Simulation summary

formula, symmetry, case, theory, result, lab value
monoclinic NaN3, -, at 6 GPa, PBEsol, d_max from Na to its first coordination shell 2.388 Å; volumetric change -18.86 %, -
sulvanite-type Cu3TaS4, P-43m, -, HSEsol, theoretical minimum vertical band gap 3.413 eV, -
GaAlP2, Cm, +2.4% uniaxial strain along [010], PBEsol, mean atomic volume 20.6 Å3/atom, -
SrRuO3, Pm-3m, on the lattice of SrNbO3, LDA, mean density of states in a window of roughly ±0.2 eV centred on E_F 0.748 states/eV per atom; electron spin polarization in an energy window around E_F 13.48 %; maximum atom-resolved spin moment 0.964 μB, "unstrained SrRuO3 (perovskite, Pnma): ordered moment 1.4 μB (for Ru, neutron diffraction)"
PbTiO3, Pm-3m, on the lattice of PbSnO3, HSEsol, theoretical minimum vertical band gap 2.807 eV, -
ordered In0.5Ga0.5P0.75As0.25, Pmm2, -2% uniaxial strain along [100], LDA, m_h* (harmonic average over directions) 0.105 m_0; E_strain 3.203 meV/atom; axial stress under uniaxial loading (tensile positive) -2.270 GPa, -
Yb2RbTlS2Se2, R3m, -1.2% biaxial strain in the (0001) plane, PBEsol, mean atomic volume 25.9 Å3/atom, -
SiGe3O8, C2, -2% uniaxial strain along [010], HSE06, theoretical band gap E_g 5.80 eV, -